Zr4Co7Ge6 (Im-3m, No. 229), neutral antisite Ge on the Co sublattice (Ge_Co) (6-fold site), 34-atom cell by r2SCAN -> mean outward displacement of first-shell atoms from the defect site 0.107 angstrom, maximum atomic displacement in the host lattice 0.107 angstrom